First-principles data

Co3NbSi4 (space group R3, rhombohedral) was studied in HISS, where its DOS within ~0.2 eV of EF equals 0.243 states/eV per atom.

Within WC, FeIr4In3 (space group P4/mmm) (on the lattice of FeIr4Al3) is found to have a DOS within ~0.2 eV of EF of 0.756 states/eV per atom, a spin polarisation near the Fermi level of -70.40 % and a highest spin magnetic moment among all atomic sites of 2.940 μB.

Ir2Sc4Li (space group R-3m, rhombohedral) was studied in hybrid DFT (HSE06), where its DOS within ~0.2 eV of EF equals 0.700 states/eV per atom, its Voigt–Reuss–Hill shear modulus equals 14.80 GPa, its Hill-averaged Young's modulus equals 42.38 GPa, its stiffness matrix element C11 equals 120.7 GPa, its stiffness matrix element C12 equals 82.80 GPa and its stiffness matrix element C13 equals 104.6 GPa.

Within r²SCAN+SOC, BiAu2Sr2 (space group Cmmm, orthorhombic) is found to have a DOS within ~0.2 eV of EF of 0.288 states/eV per atom.

RuSrBa2S6 (space group I4/m, tetragonal) (pressure: 3 GPa) was studied in DFT (PBEsol) (remark: doubtful: the average over energy may be far from the value at the Fermi level itself, and can even change the other way), where its DOS within ~0.2 eV of EF equals 0.544 states/eV per atom.

InAu5 (space group R32, rhombohedral) was studied in rMS-RPBEl, where its DOS within ~0.2 eV of EF equals 0.296 states/eV per atom.

Within DFT (r2SCAN), Ni3Pt4Pd (space group I4/mmm, tetragonal) (+1.5% biaxial strain parallel to (110)) is found to have a DOS within ~0.2 eV of EF of 0.891 states/eV per atom, a spin polarisation near the Fermi level of -56.79 % and a highest spin magnetic moment among all atomic sites of 1.040 μB.

NiPtRu2N (space group P4/mmm, tetragonal) (pressure: 10 GPa) was studied in WC, where its DOS within ~0.2 eV of EF equals 1.221 states/eV per atom.

Mo6Ta (space group I4/mmm, tetragonal) was studied in DFT (r2SCAN), where its DOS within ~0.2 eV of EF equals 0.445 states/eV per atom.

Ta6Mo (space group I4/mmm) (-4.5% biaxial strain in the (110) plane, other dimensions held) was studied in DFT (PBEsol), where its DOS within ~0.2 eV of EF equals 1.037 states/eV per atom, its ΔE vs. the undeformed cell equals 117.1 meV atom⁻¹ and its mean biaxial stress (tension positive) equals -27.09 GPa.

Within r²SCAN+D3(BJ), Ga5Cd3Mg (space group Fmm2, orthorhombic) (sheared by +3.6% between the [100] and [001] axes) is found to have a DOS within ~0.2 eV of EF of 0.347 states/eV per atom.

Mn2CoFe3 (space group C2/m, monoclinic) (+0.8% biaxial strain parallel to (001)) was studied in HSEsol, where its DOS within ~0.2 eV of EF equals 0.393 states/eV per atom, its spin polarisation near the Fermi level equals -48.06 % and its highest spin magnetic moment among all atomic sites equals 3.541 μB.

Pt2NbSe3Te3 (space group Cm, monoclinic) (pressure: 4 GPa) was studied in DFT (r2SCAN) (remark: doubtful: the average over energy may be far from the value at the Fermi level itself, and can even change the other way), where its DOS within ~0.2 eV of EF equals 0.475 states/eV per atom.

Within r²SCAN+SOC, V2ZrC2 (space group Immm, orthorhombic) is found to have a DOS within ~0.2 eV of EF of 0.365 states/eV per atom.

Within SOGGA, Sc2MnCdC (space group P4/mmm) (on the lattice of Sc2MnAuC) (remark: doubtful) is found to have a DOS within ~0.2 eV of EF of 0.664 states/eV per atom.

Y2OsPt3Si4 (space group P-4m2) (+2.4% biaxial strain in the (001) plane, other dimensions held) was studied in DFT (r2SCAN), where its DOS within ~0.2 eV of EF equals 0.289 states/eV per atom, its ΔE vs. the undeformed cell equals 23.11 meV atom⁻¹ and its mean biaxial stress (tension positive) equals 8.626 GPa.

Ag8Fe (space group I4/mmm, tetragonal) was studied in OFR2, where its DOS within ~0.2 eV of EF equals 0.501 states/eV per atom, its spin polarisation near the Fermi level equals -50.63 % and its highest spin magnetic moment among all atomic sites equals 2.964 μB.

V5MoC4 (space group P4/m) was studied in DFT (r2SCAN), where its DOS within ~0.2 eV of EF equals 0.458 states/eV per atom.

InPt5Ge (space group P4/mmm, tetragonal) (-0.75% biaxial strain parallel to (001)) was studied in r²SCAN-L, where its DOS within ~0.2 eV of EF equals 0.425 states/eV per atom.

Pd3Ru (space group Pm-3m, cubic) was studied in WC, where its DOS within ~0.2 eV of EF equals 1.528 states/eV per atom, its Voigt–Reuss–Hill shear modulus equals 97.39 GPa, its Hill-averaged Young's modulus equals 257.2 GPa, its stiffness matrix element C11 equals 319.9 GPa, its stiffness matrix element C12 equals 198.6 GPa and its stiffness matrix element C44 equals 133.7 GPa.

Within DFT-LDA, MoVPtS6 (space group Cm, monoclinic) is found to have a DOS within ~0.2 eV of EF of 0.345 states/eV per atom.

Within WC, Pt2Co3Fe3 (space group Pmm2, orthorhombic) is found to have a DOS within ~0.2 eV of EF of 0.942 states/eV per atom, a spin polarisation near the Fermi level of -54.08 % and a highest spin magnetic moment among all atomic sites of 2.657 μB.

InFeLa3 (space group Pm-3m, cubic) was studied in PBEsol+SOC, where its DOS within ~0.2 eV of EF equals 0.816 states/eV per atom.

Within optB86b-vdW, NiPd4Fe4 (space group I4/mmm, tetragonal) is found to have a DOS within ~0.2 eV of EF of 0.986 states/eV per atom, a spin polarisation near the Fermi level of -68.85 % and a highest spin magnetic moment among all atomic sites of 2.811 μB.